Relaxed structures from a DFT study of Ba on Zn's site in MgZn3Se4 (P-43m)

They can include metastable forms and reference structures, such as a clean host or a free molecule. Learned potentials proposed many of the starting structures, and made any amorphous part.

A periodic cell (BaMg6Se24Zn17), relaxed in r2SCAN:
48
Lattice="-5.7376 -5.7376 5.7376 -5.7376 5.7376 5.7376 -5.7376 0 -11.4751" pbc="T T T"
Se -10.066 -1.554 -7.138
Se -7.486 1.108 -6.916
Zn -8.534 -2.923 -5.782
Zn -8.692 2.818 -5.689
Mg -5.735 -0.132 -5.629
Se -9.766 -4.59 -4.526
Se -7.245 -1.543 -4.185
Se -10.053 1.447 -4.203
Zn -2.873 -0.036 -2.872
Zn -11.481 2.889 -2.865
Zn -5.744 -2.866 -2.779
Ba -11.501 -2.788 -2.832
Zn -8.506 0.09 -2.841
Se -7.226 -4.295 -1.455
Se -12.905 1.44 -1.528
Se -7.119 1.557 -1.473
Se -10 4.271 -1.474
Se -4.284 -1.438 -1.433
Se -9.681 -1.13 -1.104
Mg -5.766 0.014 0.014
Zn -8.592 2.883 -0.014
Zn -8.498 -2.87 0.1
Mg -11.472 0.128 0.11
Se -9.974 -4.307 1.44
Se -12.89 -1.548 1.393
Se -7.193 4.298 1.434
Se -1.477 -1.467 1.47
Se -4.249 1.445 1.452
Se -9.991 1.571 1.531
Se -7.157 -1.439 1.559
Zn -11.419 -2.881 2.793
Zn -14.245 -0.114 2.849
Zn -5.727 2.875 2.78
Zn -5.791 -2.889 2.938
Zn -2.978 -0.123 2.877
Zn -8.607 0.042 2.868
Se -10.055 -1.436 4.18
Se -7.218 1.57 4.203
Se -4.23 4.205 4.188
Se -7.243 -4.311 4.288
Zn -8.711 -2.873 5.633
Mg -5.731 0.126 5.625
Mg -5.74 5.619 5.634
Mg -11.453 0.012 5.723
Zn -8.618 2.882 5.745
Se -7.517 -1.142 6.838
Se -10.089 1.551 7.202
Zn -8.699 0.083 8.565

A periodic cell (BaMg6Se24Zn17, charge +2), relaxed in r2SCAN:
48
Lattice="-5.7376 -5.7376 5.7376 -5.7376 5.7376 5.7376 -5.7376 0 -11.4751" pbc="T T T"
Se -7.582 0.915 -6.672
Zn -8.592 -2.94 -5.676
Zn -8.669 2.833 -5.556
Mg -5.604 -0.195 -5.518
Se -9.921 -4.411 -4.307
Se -12.889 4.284 -4.28
Se -7.26 -1.564 -4.141
Se -10.062 1.44 -4.118
Ba -12.258 -2.876 -2.915
Zn -2.824 -0.017 -2.871
Zn -5.734 2.805 -2.926
Zn -8.568 -0.007 -2.758
Zn -11.515 2.91 -2.8
Se -7.214 -4.286 -1.451
Se -15.576 -1.534 -1.542
Se -4.249 -1.42 -1.471
Se -12.923 1.452 -1.454
Se -9.975 4.258 -1.464
Se -9.952 -1.435 -1.39
Se -7.147 1.486 -1.441
Mg -17.084 -0.076 -0.074
Zn -8.563 -2.839 -0.003
Mg -11.394 0.036 0.046
Mg -5.664 0.04 0.034
Zn -8.553 2.889 -0.012
Se -9.934 -4.271 1.473
Se -12.898 -1.501 1.452
Se -7.179 -1.42 1.454
Se -4.114 1.502 1.492
Se -9.976 1.55 1.479
Se -7.157 4.292 1.454
Zn -8.584 0.042 2.801
Zn -5.669 2.904 2.799
Zn -5.847 -2.862 2.858
Zn -2.941 -0.209 2.88
Zn -14.285 -0.043 2.869
Zn -11.447 2.848 2.948
Se -10.06 -1.42 4.125
Se -7.211 1.583 4.175
Se -7.173 -4.303 4.292
Se -4.326 -1.605 4.313
Zn -8.684 -2.852 5.523
Mg -5.594 0.184 5.569
Mg -11.431 0.023 5.708
Zn -8.588 2.939 5.716
Se -7.618 -0.909 6.636
Se -10.074 1.611 7.16
Zn -8.693 0.208 8.576

A periodic cell (BaMg6Se24Zn17, charge -2), relaxed in r2SCAN:
48
Lattice="-5.7376 -5.7376 5.7376 -5.7376 5.7376 5.7376 -5.7376 0 -11.4751" pbc="T T T"
Se -7.259 -1.52 -9.918
Zn -9.216 0.734 -7.829
Se -6.859 1.599 -7.353
Se -9.987 -1.757 -6.961
Zn -8.906 2.384 -6.074
Zn -8.471 -3.227 -5.795
Mg -5.821 -0.009 -5.793
Se -9.732 -4.777 -4.445
Se -4.257 1.345 -4.255
Se -7.276 -1.518 -4.243
Se -9.993 1.268 -4.032
Ba -10.95 -2.198 -3.499
Zn -5.74 2.817 -2.991
Zn -11.483 2.838 -2.925
Zn -5.773 -2.84 -2.821
Zn -2.885 -0.056 -2.817
Zn -8.417 0.038 -2.618
Se -12.815 1.268 -1.564
Se -7.223 -4.323 -1.48
Se -4.308 -1.476 -1.422
Se -10.046 4.178 -1.415
Se -7.052 1.53 -1.346
Se -9.629 -1.251 -0.954
Zn -8.645 2.824 0.025
Mg -5.698 -0.038 0.123
Zn -8.459 -2.993 0.191
Mg -11.556 -0.113 0.166
Se -13.05 -1.746 1.383
Se -4.213 1.54 1.378
Se -7.258 4.324 1.397
Se -10.094 1.501 1.502
Se -7.119 -1.499 1.644
Zn -5.725 2.923 2.708
Zn -8.646 0.027 2.84
Zn -14.234 -0.284 2.929
Zn -5.72 -2.942 3.047
Se -10.109 -1.458 4.104
Se -7.297 1.637 4.082
Se -7.237 -4.358 4.34
Mg -5.508 0.367 5.359
Zn -8.676 -2.802 5.59
Mg -11.444 -0.006 5.702
Mg -5.79 5.514 5.737
Zn -8.559 2.887 5.781
Se -7.563 -0.932 6.6
Se -10.117 1.558 7.176
Zn -8.703 0.05 8.491
Se -10.024 -1.455 9.862

A periodic cell (BaMg6Se24Zn17, charge -3, atomic moments summing to 0.5 μB), relaxed in r2SCAN with forces of up to 0.12 eV/Å left:
48
Lattice="-5.7376 -5.7376 5.7376 -5.7376 5.7376 5.7376 -5.7376 0 -11.4751" pbc="T T T"
Se -7.259 -1.505 -9.914
Zn -9.23 0.72 -7.883
Se -6.859 1.569 -7.417
Se -9.954 -1.795 -6.903
Zn -8.954 2.386 -6.122
Mg -5.861 -0.018 -5.814
Zn -8.463 -3.281 -5.737
Se -9.75 -4.803 -4.4
Se -7.276 -1.541 -4.231
Se -4.31 1.303 -4.239
Se -9.997 1.236 -4.006
Ba -10.922 -2.159 -3.477
Zn -5.765 2.821 -3.006
Zn -11.479 2.821 -2.935
Zn -5.772 -2.854 -2.822
Zn -2.898 -0.053 -2.813
Zn -8.454 0.01 -2.577
Se -12.82 1.261 -1.554
Se -7.234 -4.323 -1.483
Se -4.326 -1.462 -1.417
Se -10.045 4.188 -1.43
Se -7.063 1.533 -1.346
Se -9.612 -1.278 -0.877
Zn -8.637 2.853 0.007
Mg -5.694 -0.007 0.138
Mg -11.552 -0.109 0.192
Zn -8.441 -3.021 0.27
Se -13.069 -1.776 1.335
Se -4.202 1.596 1.332
Se -7.26 4.349 1.385
Se -10.071 1.53 1.485
Se -7.069 -1.467 1.691
Zn -5.718 2.944 2.689
Zn -8.618 0.071 2.833
Zn -14.183 -0.315 2.91
Zn -5.673 -2.929 3.068
Se -10.11 -1.425 4.056
Se -7.286 1.677 4.097
Se -7.224 -4.357 4.32
Mg -5.468 0.383 5.336
Zn -8.677 -2.773 5.535
Mg -11.444 0.002 5.678
Mg -5.779 5.516 5.727
Zn -8.565 2.918 5.778
Se -7.533 -0.93 6.571
Se -10.12 1.579 7.144
Zn -8.687 0.081 8.437
Se -10.028 -1.391 9.8

A periodic cell (BaMg6Se24Zn17, charge -1, atomic moments summing to 0.5 μB), relaxed in r2SCAN:
48
Lattice="-5.7376 -5.7376 5.7376 -5.7376 5.7376 5.7376 -5.7376 0 -11.4751" pbc="T T T"
Se -7.326 -1.435 -9.873
Zn -9.152 0.409 -8.002
Se -7.093 1.488 -7.231
Se -10.015 -1.764 -6.941
Zn -8.423 -3.206 -5.798
Mg -5.798 -0.065 -5.751
Zn -8.607 2.746 -5.815
Se -9.689 -4.835 -4.534
Se -4.233 1.359 -4.292
Se -7.281 -1.546 -4.249
Se -9.989 1.391 -4.249
Ba -11.029 -2.401 -3.415
Zn -5.669 2.79 -2.957
Zn -11.487 2.879 -2.987
Zn -5.762 -2.84 -2.809
Zn -2.878 -0.064 -2.836
Zn -8.478 0.09 -2.775
Se -12.799 1.296 -1.615
Se -7.224 -4.293 -1.459
Se -10.035 4.189 -1.453
Se -4.311 -1.462 -1.423
Se -7.102 1.534 -1.424
Se -9.632 -1.189 -1.042
Zn -8.615 2.859 0.01
Mg -11.49 -0.004 0.124
Mg -5.758 -0.025 0.064
Zn -8.468 -2.919 0.164
Se -12.905 -1.627 1.448
Se -4.258 1.499 1.379
Se -7.224 4.306 1.417
Se -10.05 1.545 1.51
Se -7.133 -1.471 1.642
Zn -5.733 2.866 2.733
Zn -8.644 0.048 2.858
Zn -5.749 -2.939 3.014
Zn -14.23 -0.217 2.951
Se -10.088 -1.448 4.132
Se -7.312 1.646 4.146
Se -4.265 4.177 4.174
Se -7.236 -4.362 4.331
Mg -5.67 0.224 5.405
Zn -8.707 -2.846 5.598
Mg -11.448 -0.001 5.715
Mg -5.816 5.48 5.712
Zn -8.601 2.922 5.823
Se -7.567 -1.029 6.696
Se -10.108 1.535 7.212
Zn -8.721 0.018 8.541

A periodic cell (BaMg6Se24Zn17, charge +1, atomic moments summing to 0.7 μB), relaxed in r2SCAN:
48
Lattice="-5.7376 -5.7376 5.7376 -5.7376 5.7376 5.7376 -5.7376 0 -11.4751" pbc="T T T"
Se -7.346 1.299 -7.13
Zn -8.533 -2.911 -5.914
Zn -8.665 2.808 -5.787
Mg -5.863 -0.101 -5.673
Se -9.658 -4.788 -4.785
Se -10.046 1.449 -4.281
Se -7.362 -1.54 -4.193
Zn -2.911 -0.028 -2.89
Zn -8.523 0.198 -2.851
Zn -11.46 2.902 -2.94
Ba -10.794 -2.884 -2.793
Zn -5.789 -2.834 -2.801
Se -12.887 1.435 -1.614
Se -7.337 -4.259 -1.506
Se -4.315 -1.442 -1.453
Se -7.133 1.608 -1.452
Se -10.056 4.282 -1.479
Se -9.58 -0.93 -0.925
Mg -5.786 0.017 0.006
Zn -8.631 2.924 0.006
Mg -11.587 0.176 0.149
Zn -8.496 -2.861 0.182
Se -10.03 -4.313 1.411
Se -12.881 -1.601 1.402
Se -4.271 1.445 1.429
Se -1.519 -1.479 1.46
Se -7.224 4.296 1.454
Se -7.141 -1.434 1.597
Se -10.02 1.584 1.55
Zn -11.363 -2.862 2.839
Zn -14.269 -0.201 2.822
Zn -5.753 2.833 2.776
Zn -5.737 -2.942 2.919
Zn -2.952 -0.051 2.858
Zn -8.619 0.053 2.899
Se -4.259 4.183 4.148
Se -10.028 -1.417 4.246
Se -7.228 1.539 4.244
Se -7.282 -4.285 4.25
Se -4.32 -1.515 4.29
Mg -5.871 5.555 5.54
Zn -8.657 -2.847 5.706
Mg -11.539 0.023 5.695
Mg -5.816 0.025 5.684
Zn -8.654 2.875 5.734
Se -7.284 -1.43 7.106
Se -10.065 1.475 7.171
Zn -8.653 -0.019 8.508

A periodic cell (BaMg6Se24Zn17, charge +1, atomic moments summing to 0.7 μB), relaxed in r2SCAN:
48
Lattice="-5.7376 -5.7376 5.7376 -5.7376 5.7376 5.7376 -5.7376 0 -11.4751" pbc="T T T"
Se -7.631 0.992 -6.837
Zn -8.622 -2.939 -5.763
Zn -8.765 2.828 -5.678
Mg -5.732 -0.193 -5.624
Se -9.93 -4.443 -4.4
Se -7.267 -1.573 -4.185
Se -10.092 1.439 -4.174
Zn -2.889 -0.015 -2.915
Zn -8.458 0.137 -2.896
Zn -5.724 -2.861 -2.769
Zn -11.524 2.904 -2.838
Ba -11.477 -2.785 -2.307
Se -7.235 -4.295 -1.492
Se -4.267 -1.434 -1.455
Se -12.952 1.439 -1.514
Se -7.074 1.603 -1.511
Se -9.99 4.269 -1.5
Se -9.523 -0.956 -0.996
Mg -5.739 0.034 -0.012
Zn -8.552 2.908 -0.038
Zn -8.436 -2.874 0.096
Mg -11.488 0.226 0.151
Se -12.907 -1.52 1.343
Se -10.003 -4.267 1.371
Se -7.188 4.298 1.444
Se -1.495 -1.476 1.472
Se -4.261 1.468 1.46
Se -9.933 1.603 1.544
Se -7.115 -1.432 1.551
Zn -11.387 -2.804 2.766
Zn -3.042 -0.163 2.823
Zn -14.304 -0.07 2.785
Zn -5.742 2.869 2.822
Zn -5.78 -2.967 2.908
Zn -8.559 0.043 2.882
Se -10.001 -1.429 4.193
Se -4.258 4.229 4.22
Se -7.27 -4.324 4.259
Se -4.368 -1.595 4.303
Se -7.192 1.532 4.258
Zn -8.665 -2.876 5.657
Mg -11.462 -0.005 5.698
Mg -5.761 0.02 5.689
Zn -8.62 2.872 5.738
Mg -5.768 5.67 5.673
Se -7.37 -1.358 7.024
Se -10.057 1.497 7.174
Zn -8.674 0.02 8.526

A periodic cell (BaMg6Se24Zn17), relaxed in r2SCAN with forces of up to 0.22 eV/Å left:
48
Lattice="-5.7376 -5.7376 5.7376 -5.7376 5.7376 5.7376 -5.7376 0 -11.4751" pbc="T T T"
Se -10.043 -1.573 -7.161
Se -7.476 1.065 -6.889
Zn -8.525 -2.934 -5.768
Zn -8.671 2.795 -5.685
Mg -5.684 -0.147 -5.643
Se -9.793 -4.535 -4.473
Se -12.913 4.263 -4.279
Se -7.205 -1.555 -4.199
Se -10.041 1.429 -4.206
Ba -11.704 -2.76 -2.901
Zn -2.835 -0.042 -2.895
Zn -8.487 0.06 -2.852
Zn -11.471 2.864 -2.865
Se -4.244 -1.45 -1.467
Se -12.892 1.422 -1.519
Se -7.098 1.532 -1.487
Se -9.968 4.255 -1.502
Se -9.694 -1.215 -1.19
Mg -5.704 0.01 -0.005
Zn -8.553 2.888 -0.039
Zn -8.469 -2.876 0.062
Mg -11.414 0.091 0.082
Se -9.94 -4.308 1.426
Se -12.891 -1.537 1.372
Se -4.191 1.455 1.438
Se -7.153 4.3 1.405
Se -7.133 -1.434 1.519
Se -9.952 1.563 1.497
Zn -11.429 -2.893 2.754
Zn -14.232 -0.091 2.838
Zn -8.571 0.036 2.84
Zn -5.692 2.887 2.75
Zn -5.787 -2.881 2.913
Zn -2.943 -0.139 2.87
Zn -11.447 2.859 2.93
Se -10.043 -1.454 4.117
Se -7.179 1.584 4.158
Se -7.203 -4.326 4.276
Se -12.917 1.436 4.267
Zn -8.689 -2.87 5.577
Mg -5.692 0.131 5.584
Mg -5.678 5.615 5.632
Mg -11.399 0.002 5.694
Zn -8.576 2.887 5.718
Se -7.573 -1.055 6.731
Se -10.076 1.581 7.174
Zn -8.689 0.117 8.539
Se -9.911 -1.539 9.902

A periodic cell (BaMg6Se24Zn17), relaxed in r2SCAN with forces of up to 0.15 eV/Å left:
48
Lattice="-5.7376 -5.7376 5.7376 -5.7376 5.7376 5.7376 -5.7376 0 -11.4751" pbc="T T T"
Se -7.553 1.028 -6.839
Mg -11.431 5.675 -5.767
Zn -8.596 -2.945 -5.703
Mg -5.711 -0.153 -5.631
Zn -8.739 2.784 -5.642
Se -9.955 -4.385 -4.311
Se -12.936 4.257 -4.264
Se -7.223 -1.559 -4.175
Se -10.096 1.427 -4.148
Zn -2.873 -0.013 -2.89
Zn -5.734 -2.854 -2.759
Zn -8.488 0.069 -2.844
Zn -11.532 2.871 -2.805
Ba -11.84 -2.587 -2.615
Se -7.207 -4.307 -1.46
Se -15.675 -1.5 -1.525
Se -12.947 1.407 -1.467
Se -7.105 1.562 -1.484
Se -9.988 4.255 -1.481
Se -4.258 -1.425 -1.437
Se -9.662 -1.154 -1.125
Mg -5.734 0.034 0.018
Zn -8.562 2.896 -0.02
Zn -8.475 -2.879 0.079
Mg -11.407 0.143 0.137
Se -9.984 -4.284 1.422
Se -12.941 -1.499 1.364
Se -7.177 4.315 1.435
Se -7.141 -1.433 1.543
Se -4.215 1.467 1.47
Se -9.953 1.601 1.553
Zn -11.46 -2.846 2.753
Zn -14.31 -0.048 2.833
Zn -5.708 2.91 2.79
Zn -5.809 -2.888 2.931
Zn -2.974 -0.159 2.87
Zn -8.571 0.044 2.864
Se -10.053 -1.445 4.131
Se -7.175 1.581 4.191
Se -7.225 -4.331 4.286
Se -4.328 -1.593 4.324
Zn -8.707 -2.888 5.59
Mg -5.698 0.105 5.612
Mg -11.426 -0.002 5.702
Zn -8.586 2.885 5.723
Se -7.57 -1.095 6.754
Se -10.098 1.583 7.175
Zn -8.717 0.12 8.521

A periodic cell (BaMg6Se24Zn17), relaxed in r2SCAN:
48
Lattice="-5.7376 -5.7376 5.7376 -5.7376 5.7376 5.7376 -5.7376 0 -11.4751" pbc="T T T"
Se -7.207 -1.47 -10.002
Se -10.072 -1.571 -7.135
Se -7.531 1.06 -6.865
Zn -8.559 -2.926 -5.742
Zn -8.721 2.811 -5.669
Mg -5.713 -0.141 -5.63
Se -9.843 -4.505 -4.427
Se -7.227 -1.545 -4.186
Se -10.073 1.438 -4.18
Zn -2.868 -0.037 -2.88
Zn -5.738 -2.875 -2.783
Ba -11.699 -2.718 -2.796
Zn -8.506 0.072 -2.846
Zn -11.503 2.878 -2.839
Se -7.206 -4.308 -1.455
Se -12.925 1.432 -1.495
Se -7.12 1.544 -1.482
Se -9.992 4.261 -1.479
Se -4.279 -1.438 -1.442
Se -9.703 -1.18 -1.149
Mg -5.75 0.017 0.009
Zn -8.58 2.88 -0.022
Zn -8.488 -2.88 0.083
Mg -11.441 0.119 0.108
Se -9.968 -4.304 1.435
Se -12.913 -1.528 1.378
Se -7.185 4.305 1.421
Se -7.158 -1.435 1.542
Se -4.243 1.45 1.464
Se -9.976 1.569 1.525
Zn -11.445 -2.882 2.765
Zn -14.26 -0.092 2.849
Zn -5.731 2.89 2.781
Zn -5.805 -2.886 2.938
Zn -2.982 -0.144 2.877
Zn -8.598 0.039 2.866
Se -10.061 -1.45 4.149
Se -7.21 1.575 4.199
Se -7.24 -4.321 4.292
Zn -8.722 -2.885 5.617
Mg -5.718 0.13 5.614
Mg -11.423 0.005 5.716
Zn -8.61 2.89 5.74
Mg -5.718 5.642 5.665
Se -7.576 -1.081 6.769
Se -10.092 1.57 7.199
Zn -8.707 0.107 8.564
Se -9.961 -1.52 9.935

A periodic cell (BaMg6Se24Zn17, charge +2), relaxed in r2SCAN:
48
Lattice="-5.7376 -5.7376 5.7376 -5.7376 5.7376 5.7376 -5.7376 0 -11.4751" pbc="T T T"
Se -7.216 -1.472 -9.992
Se -7.481 1.113 -6.922
Zn -8.554 -2.904 -5.78
Zn -8.677 2.836 -5.694
Mg -5.714 -0.135 -5.627
Se -9.772 -4.593 -4.533
Se -7.252 -1.549 -4.192
Se -10.042 1.438 -4.197
Zn -2.873 -0.053 -2.871
Zn -8.497 0.086 -2.856
Zn -11.482 2.901 -2.865
Zn -5.734 -2.871 -2.784
Ba -11.478 -2.724 -2.816
Se -7.233 -4.29 -1.47
Se -12.918 1.432 -1.537
Se -7.121 1.548 -1.458
Se -10 4.267 -1.485
Se -4.284 -1.447 -1.439
Se -9.641 -1.078 -1.043
Mg -5.755 0.007 0.021
Zn -8.582 2.897 -0.031
Zn -8.497 -2.903 0.1
Mg -11.507 0.159 0.146
Se -9.966 -4.313 1.448
Se -12.886 -1.559 1.408
Se -7.192 4.289 1.443
Se -4.24 1.45 1.462
Se -9.964 1.586 1.521
Se -7.167 -1.435 1.551
Zn -11.413 -2.902 2.798
Zn -14.249 -0.111 2.849
Zn -5.734 2.861 2.782
Zn -5.806 -2.916 2.925
Zn -2.983 -0.126 2.876
Zn -8.607 0.044 2.868
Se -10.05 -1.439 4.18
Se -7.242 1.577 4.218
Se -4.23 4.195 4.193
Se -7.253 -4.317 4.281
Se -4.34 -1.57 4.316
Zn -8.709 -2.897 5.629
Mg -5.704 0.14 5.598
Mg -5.765 5.611 5.63
Mg -11.458 0.003 5.711
Zn -8.625 2.893 5.762
Se -7.538 -1.116 6.804
Se -10.087 1.541 7.188
Zn -8.709 0.074 8.576

A periodic cell (BaMg12Se48Zn35), relaxed in r2SCAN:
96
Lattice="5.7376 11.4751 5.7376 5.7376 5.7376 -11.4751 -5.7376 11.4751 -5.7376" pbc="T T T"
Se 1.465 15.767 -12.96
Se 4.259 18.674 -12.944
Zn 2.85 14.354 -11.487
Mg 5.724 17.201 -11.477
Mg -0.008 17.102 -11.375
Zn 2.965 20.091 -11.383
Se 3.975 10.304 -10.313
Se 1.406 13.02 -10.03
Se 4.267 15.726 -10.013
Se 7.197 18.644 -10.006
Se 1.477 18.673 -10.019
Se -1.516 15.692 -9.938
Se 4.333 21.494 -9.937
Ba 5.742 8.618 -8.566
Zn 2.772 11.562 -8.627
Zn 5.731 14.325 -8.611
Zn 0.004 14.37 -8.588
Zn 2.874 17.194 -8.616
Zn 5.741 20.036 -8.599
Zn 0.002 20.065 -8.608
Zn 2.883 22.965 -8.59
Zn 8.586 22.951 -8.624
Zn 5.731 25.825 -8.612
Se -1.389 12.901 -7.267
Se 7.156 21.482 -7.266
Se 1.499 9.975 -7.221
Se 4.258 12.928 -7.209
Se 1.481 15.746 -7.199
Se 7.202 15.724 -7.216
Se 4.276 18.639 -7.211
Se 9.994 18.661 -7.2
Se 1.479 21.468 -7.216
Se 4.275 24.438 -7.193
Se 3.956 6.867 -6.895
Se 7.525 10.344 -6.876
Mg 0.035 11.448 -5.756
Zn -2.77 14.301 -5.824
Zn 2.887 20.057 -5.761
Zn 8.519 20.075 -5.813
Zn 2.861 14.333 -5.735
Zn 8.604 14.341 -5.738
Mg -0.006 17.192 -5.741
Mg 5.739 17.182 -5.732
Mg 5.746 22.951 -5.749
Zn 2.772 8.561 -5.636
Mg 5.734 11.573 -5.625
Se -3.99 12.633 -4.569
Se -1.401 9.946 -4.308
Se 4.259 9.985 -4.273
Se 1.466 12.93 -4.268
Se -1.478 15.724 -4.268
Se 4.256 15.724 -4.267
Se 9.998 15.755 -4.266
Se 1.488 18.65 -4.306
Se 7.212 18.653 -4.275
Se 4.295 21.453 -4.299
Se 1.398 7.17 -4.176
Se 7.22 13.011 -4.194
Zn -2.772 11.381 -2.892
Zn 2.853 11.452 -2.863
Zn -0.003 14.329 -2.871
Zn 2.863 17.197 -2.872
Zn -2.76 17.301 -2.861
Zn 0.048 20.083 -2.937
Zn 5.75 20.061 -2.879
Zn 2.907 22.934 -2.907
Zn 2.849 5.717 -2.84
Zn -0.007 8.62 -2.838
Zn 5.671 14.322 -2.824
Zn 8.487 17.091 -2.849
Se 4.27 7.192 -1.47
Se -1.516 7.257 -1.514
Se 1.462 15.73 -1.469
Se 4.28 18.658 -1.483
Se -1.385 18.764 -1.47
Se 1.525 21.428 -1.55
Se 1.461 4.233 -1.444
Se 1.467 10.001 -1.449
Se 4.23 12.905 -1.448
Se 7.115 15.67 -1.414
Mg -0.004 5.824 -0.099
Mg 0.008 22.835 -0.107
Zn 2.872 8.591 -0.006
Mg 5.742 11.455 -0.009
Zn 2.843 14.322 0.013
Zn 8.588 14.322 0.019
Mg 0.001 17.213 -0.005
Mg 5.71 17.204 0.033
Zn 2.881 20.06 -0.016
Se 4.269 9.995 1.449
Se 1.476 7.189 1.468
Se 7.194 12.914 1.477
Se 4.246 15.717 1.483
Se 1.461 18.695 1.456
Zn 2.873 11.451 2.86
Zn 5.728 14.32 2.872

A periodic cell (BaMg12Se48Zn35), relaxed in r2SCAN:
96
Lattice="5.7376 11.4751 5.7376 5.7376 5.7376 -11.4751 -5.7376 11.4751 -5.7376" pbc="T T T"
Se 4.205 12.995 -12.984
Se 1.458 15.768 -12.96
Se 4.263 18.659 -12.939
Mg 0.004 11.477 -11.482
Zn 2.838 14.355 -11.484
Mg 5.732 17.191 -11.468
Mg -0.004 17.086 -11.355
Zn 2.933 20.075 -11.406
Se 3.913 10.362 -10.39
Se 1.389 13.026 -10.025
Se 4.26 15.72 -10.003
Se 1.468 18.665 -10.007
Se 7.197 18.65 -9.996
Se 4.3 21.487 -9.965
Se -1.532 15.696 -9.923
Ba 5.55 8.632 -8.576
Zn 2.76 11.57 -8.639
Zn 5.73 14.318 -8.605
Zn -0.018 14.365 -8.575
Zn 2.869 17.189 -8.603
Zn 8.61 17.187 -8.601
Zn 5.712 20.041 -8.621
Zn -0.003 20.064 -8.598
Zn 8.576 22.95 -8.621
Zn 2.881 22.957 -8.589
Zn 5.726 25.822 -8.607
Se 7.126 21.483 -7.279
Se 1.507 9.974 -7.217
Se -1.402 12.896 -7.237
Se 4.256 12.91 -7.209
Se 1.472 15.732 -7.195
Se 7.202 15.719 -7.207
Se 4.274 18.647 -7.205
Se 9.994 18.661 -7.189
Se 1.475 21.47 -7.21
Se 4.266 24.436 -7.188
Se 7.472 10.29 -6.93
Se 3.914 6.814 -6.835
Mg 0.038 11.446 -5.758
Zn -2.79 14.299 -5.8
Zn 2.884 20.065 -5.753
Zn 8.49 20.073 -5.846
Mg -0.025 5.728 -5.699
Zn 2.864 14.326 -5.731
Zn 8.608 14.342 -5.727
Mg -0.001 17.198 -5.737
Mg 5.739 17.183 -5.724
Zn 2.763 8.559 -5.616
Mg 5.745 11.559 -5.632
Se -4.042 12.683 -4.516
Se -1.406 9.968 -4.313
Se 4.264 9.981 -4.276
Se 1.468 12.923 -4.267
Se -1.475 15.735 -4.274
Se 4.258 15.718 -4.256
Se 9.999 15.762 -4.26
Se 1.486 18.658 -4.292
Se 7.219 18.659 -4.266
Se 4.294 21.46 -4.289
Se 1.384 7.176 -4.164
Se 7.218 12.998 -4.195
Zn -2.789 11.394 -2.899
Zn 2.857 11.445 -2.865
Zn -0.011 14.324 -2.874
Zn 2.864 17.196 -2.863
Zn 0.046 20.084 -2.917
Zn 5.748 20.064 -2.874
Zn 2.905 22.936 -2.894
Zn 2.83 5.718 -2.829
Zn -0.034 8.622 -2.837
Zn 5.674 14.316 -2.821
Zn 8.48 17.078 -2.843
Zn -2.767 17.292 -2.848
Se 4.262 7.19 -1.464
Se 1.462 9.991 -1.462
Se 1.46 15.723 -1.468
Se 4.283 18.659 -1.475
Se -1.392 18.755 -1.458
Se 1.521 21.437 -1.533
Se 1.452 4.229 -1.43
Se 4.23 12.901 -1.449
Se 7.106 15.666 -1.412
Mg -0.001 5.837 -0.109
Mg 0.016 22.846 -0.092
Zn 2.865 8.591 -0.001
Mg 5.741 11.456 0
Zn 2.847 14.324 0.018
Zn 8.584 14.325 0.025
Mg 0.001 17.207 0.001
Zn 2.885 20.067 -0.013
Se 1.473 7.18 1.473
Se 4.268 9.99 1.46
Se 7.196 12.914 1.486
Se 4.247 15.721 1.491
Se 1.46 18.7 1.454
Zn 5.724 14.321 2.879
